First-principles data

According to r2SCAN, the (010) CrTi5N6 surface in C2/m (13.3 Å slab) (remark: not the ground state) has a net magnetic moment μ of 0.18 μB per atom.
According to HSE06, the (110) NiPt3RhW surface in Cmcm (8.1 Å slab) has a net magnetic moment μ of 0.34 μB per atom.
At the optB88-vdW level, a (010) slab of CuPt6Co5 (~11 Å thick ({110} of the parent tetragonal lattice)) shows a net magnetic moment μ of 0.96 μB per atom.
According to r2SCAN, the (100) PtCo2Mo surface in I-4m2 (7.3 Å slab) has a net magnetic moment μ of 0.81 μB per atom.